Crystal; Symmetry; Method; Result
trigonal In₂Y₂SeS₃; P3m1, no. 156; r2SCAN+rVV10; "S 3p orbital occupancy per atom 4.7; S 3p-band center vs. VBM (occupied states) -3.19 eV"
tetragonal InPt₅Sb; P4/mmm, no. 123; r²SCAN; "Pt 5d orbital occupancy per atom 9.1; band center ε_5d − E_F of occupied Pt states -3.33 eV; In 5s orbital occupancy per atom 1.1; band center ε_5s − E_F of occupied In states -6.86 eV; In 5p orbital occupancy per atom 2.1; band center ε_5p − E_F of occupied In states -4.87 eV"
tetragonal HfSc₂Sb₃; I4/mmm, no. 139; r2SCAN+rVV10; "Sc 3d orbital occupancy per atom 1.9; band center ε_3d − E_F of occupied Sc states -2.61 eV; Hf 5d orbital occupancy per atom 3.0; band center ε_5d − E_F of occupied Hf states -3.18 eV; Sb 5s orbital occupancy per atom 1.6; band center ε_5s − E_F of occupied Sb states -10.04 eV"
orthorhombic NiMg₁₄Y; Amm2, no. 38; r²SCAN; "Y 4d orbital occupancy per atom 3.0; band center ε_4d − E_F of occupied Y states -1.41 eV; Ni 3d orbital occupancy per atom 9.1; band center ε_3d − E_F of occupied Ni states -1.39 eV"
monoclinic ZnFe₃B₂; C2/m, no. 12; r²SCAN; "Fe 3d orbital occupancy per atom 6.8; band center ε_3d − E_F of occupied Fe states -2.92 eV; Zn 3d orbital occupancy per atom 9.9; band center ε_3d − E_F of occupied Zn states -7.59 eV; B 2p orbital occupancy per atom 2.8; band center ε_2p − E_F of occupied B states -5.35 eV"
orthorhombic Pd₄Sr₃Ge₄; Immm, no. 71; r²SCAN; "Pd 4d orbital occupancy per atom 9.4; band center ε_4d − E_F of occupied Pd states -3.30 eV; Ge 4s orbital occupancy per atom 1.5; band center ε_4s − E_F of occupied Ge states -8.67 eV; Ge 4p orbital occupancy per atom 3.2; band center ε_4p − E_F of occupied Ge states -2.67 eV"
monoclinic Ga₂AcBO₆; C2/c, no. 15; r²SCAN; "Ac 5f orbital occupancy per atom 0.4; Ac 5f-band center vs. VBM (occupied states) -2.03 eV; B 2p orbital occupancy per atom 1.0; B 2p-band center vs. VBM (occupied states) -4.69 eV; O 2p orbital occupancy per atom 4.9; O 2p-band center vs. VBM (occupied states) -2.07 eV"
monoclinic AlLaTe₃; C2/m, no. 12; r2SCAN+rVV10; "La 5d orbital occupancy per atom 1.8; La 4f orbital occupancy per atom 0.2; La 4f-band center vs. VBM (occupied states) -1.44 eV; Al 3p orbital occupancy per atom 1.8; Te 5s orbital occupancy per atom 1.7; Te 5s-band center vs. VBM (occupied states) -10.83 eV"
Co2P2O7; C2/c; r2SCAN+U; "Co 3d orbital occupancy per atom 7.2; Co 3d-band center vs. VBM (occupied states) -2.49 eV; P 3p orbital occupancy per atom 1.1; P 3p-band center vs. VBM (occupied states) -6.30 eV; O 2p orbital occupancy per atom 5.1; O 2p-band center vs. VBM (occupied states) -3.91 eV"
α-PbMgNa₂; -; r²SCAN; "Pb 6s orbital occupancy per atom 1.7; band center ε_6s − E_F of occupied Pb states -8.52 eV; Pb 6p orbital occupancy per atom 4.3; band center ε_6p − E_F of occupied Pb states -1.58 eV"
LaCu4P2; R-3m; r²SCAN; "P 3p orbital occupancy per atom 4.0; band center ε_3p − E_F of occupied P states -4.29 eV"
triclinic KH₂C₁₀O₈S₄; P1̄, no. 2; r²SCAN; "K 3p orbital occupancy per atom 6.0; band center ε_3p − E_F of occupied K states -12.41 eV; H 1s orbital occupancy per atom 0.4; band center ε_1s − E_F of occupied H states -10.08 eV; C 2p orbital occupancy per atom 2.1; band center ε_2p − E_F of occupied C states -6.53 eV"
tetragonal Ru₅Nb₂GeB₂; P4/mbm, no. 127; r²SCAN; "Ge 4p orbital occupancy per atom 2.7; band center ε_4p − E_F of occupied Ge states -4.42 eV; B 2p orbital occupancy per atom 2.4; band center ε_2p − E_F of occupied B states -4.57 eV"
tetragonal Ga₃Pt₄Ca₂Sb; P4̄m2, no. 115; r²SCAN; "Sb 5s orbital occupancy per atom 1.6; band center ε_5s − E_F of occupied Sb states -10.30 eV; Sb 5p orbital occupancy per atom 3.5; band center ε_5p − E_F of occupied Sb states -4.24 eV"
orthorhombic Ni₂Ti₄Zr; Cmmm, no. 65; r²SCAN; "Zr 4d orbital occupancy per atom 3.1; band center ε_4d − E_F of occupied Zr states -1.60 eV; Ti 3d orbital occupancy per atom 3.0; band center ε_3d − E_F of occupied Ti states -1.39 eV; Ni 3d orbital occupancy per atom 8.8; band center ε_3d − E_F of occupied Ni states -2.59 eV"
hexagonal CeLaH₂I₄; P6̄m2, no. 187; r2SCAN+rVV10; "La 5d orbital occupancy per atom 1.9; La 4f orbital occupancy per atom 0.2; La 4f-band center vs. VBM (occupied states) -2.39 eV; Ce 5d orbital occupancy per atom 1.9; Ce 4f orbital occupancy per atom 1.2; Ce 4f-band center vs. VBM (occupied states) -0.27 eV"
monoclinic C₁₃H₉N₃O; Cc, no. 9; r2SCAN+rVV10; "C 2p orbital occupancy per atom 2.7; C 2p-band center vs. VBM (occupied states) -5.14 eV; H 1s orbital occupancy per atom 0.7; H 1s-band center vs. VBM (occupied states) -6.30 eV; O 2p orbital occupancy per atom 4.6; O 2p-band center vs. VBM (occupied states) -5.10 eV"
monoclinic C₈H₁₀CdClN₅O₂S₂; P2₁, no. 4; r2SCAN+rVV10; "Cl 3p orbital occupancy per atom 5.7; Cl 3p-band center vs. VBM (occupied states) -2.43 eV"
rhombohedral PuTh₃Ba₄N₈; R3̄m, no. 166; r²SCAN; "Pu 6d orbital occupancy per atom 1.7; band center ε_6d − E_F of occupied Pu states -2.23 eV; Pu 5f orbital occupancy per atom 4.9; band center ε_5f − E_F of occupied Pu states -1.26 eV; N 2p orbital occupancy per atom 4.2; band center ε_2p − E_F of occupied N states -1.78 eV"
monoclinic IrCuRbCl₆; C2, no. 5; r2SCAN+rVV10; "Cl 3p orbital occupancy per atom 5.4; Cl 3p-band center vs. VBM (occupied states) -3.27 eV"
K4Rh3IrS8; R-3m; r²SCAN; "K 3p orbital occupancy per atom 6.0; K 3p-band center vs. VBM (occupied states) -14.36 eV; Rh 4d orbital occupancy per atom 7.8; Rh 4d-band center vs. VBM (occupied states) -2.43 eV; Ir 5d orbital occupancy per atom 7.6; Ir 5d-band center vs. VBM (occupied states) -2.49 eV"
hexagonal InHfCu₂; P6₃/mmc, no. 194; r²SCAN; "Cu 3d orbital occupancy per atom 9.7; band center ε_3d − E_F of occupied Cu states -3.66 eV; Hf 5d orbital occupancy per atom 3.2; band center ε_5d − E_F of occupied Hf states -2.48 eV; In 5s orbital occupancy per atom 1.2; band center ε_5s − E_F of occupied In states -6.63 eV"
C7H5CdN3S2; P21/c; r2SCAN+rVV10; "Cd 4d orbital occupancy per atom 10; Cd 4d-band center vs. VBM (occupied states) -7.01 eV; C 2p orbital occupancy per atom 2.6; C 2p-band center vs. VBM (occupied states) -4.63 eV; N 2p orbital occupancy per atom 3.7; N 2p-band center vs. VBM (occupied states) -3.59 eV"
monoclinic Sn₂AcNaBr₈; P2/m, no. 10; r2SCAN+rVV10; "Br 4p orbital occupancy per atom 5.4; Br 4p-band center vs. VBM (occupied states) -2.23 eV"
rhombohedral Bi₂S₃O₁₂; R3̄c, no. 167; r²SCAN; "O 2p orbital occupancy per atom 4.9; O 2p-band center vs. VBM (occupied states) -3.12 eV"
BeGeAsP; I212121; r²SCAN; "Ge 4s orbital occupancy per atom 1.3; Ge 4s-band center vs. VBM (occupied states) -9.51 eV; Ge 4p orbital occupancy per atom 2.4; As 4s orbital occupancy per atom 1.4; As 4s-band center vs. VBM (occupied states) -11.15 eV; As 4p orbital occupancy per atom 3.5"
tetragonal CuYSb₂; P4/nmm, no. 129; r²SCAN; "Y 4d orbital occupancy per atom 2.2; band center ε_4d − E_F of occupied Y states -2.82 eV; Cu 3d orbital occupancy per atom 9.8; band center ε_3d − E_F of occupied Cu states -3.22 eV; Sb 5s orbital occupancy per atom 1.6; band center ε_5s − E_F of occupied Sb states -9.69 eV"
monoclinic VLaCsSe₄; P2₁/m, no. 11; r2SCAN+rVV10; "Cs 5p orbital occupancy per atom 6.0; Cs 5p-band center vs. VBM (occupied states) -8.82 eV; La 5d orbital occupancy per atom 1.8; La 4f orbital occupancy per atom 0.2; La 4f-band center vs. VBM (occupied states) -2.21 eV; V 3d orbital occupancy per atom 3.7"
orthorhombic VTl₂Br₄; Pbam, no. 55; r2SCAN+U+rVV10; "Tl 6s orbital occupancy per atom 1.9; Tl 6s-band center vs. VBM (occupied states) -4.78 eV; Tl 6p orbital occupancy per atom 0.9; V 3d orbital occupancy per atom 3.6; V 3d-band center vs. VBM (occupied states) -1.04 eV; Br 4p orbital occupancy per atom 5.4"
monoclinic Rh₃CoZr₄; Pm, no. 6; r²SCAN; "Zr 4d orbital occupancy per atom 2.9; band center ε_4d − E_F of occupied Zr states -2.49 eV; Co 3d orbital occupancy per atom 7.9; band center ε_3d − E_F of occupied Co states -1.75 eV; Rh 4d orbital occupancy per atom 8.3; band center ε_4d − E_F of occupied Rh states -3.02 eV"
tetragonal Ir₅MnMg₂B₂; P4/mbm, no. 127; r²SCAN; "Mn 3d orbital occupancy per atom 5.5; band center ε_3d − E_F of occupied Mn states -2.90 eV; Ir 5d orbital occupancy per atom 8.1; band center ε_5d − E_F of occupied Ir states -3.27 eV; B 2p orbital occupancy per atom 2.6; band center ε_2p − E_F of occupied B states -5.37 eV"
rhombohedral PtCo₃Zr₂; R3̄m, no. 166; r²SCAN; "Zr 4d orbital occupancy per atom 3.1; band center ε_4d − E_F of occupied Zr states -2.66 eV; Co 3d orbital occupancy per atom 7.7; band center ε_3d − E_F of occupied Co states -2.61 eV; Pt 5d orbital occupancy per atom 8.9; band center ε_5d − E_F of occupied Pt states -4.46 eV"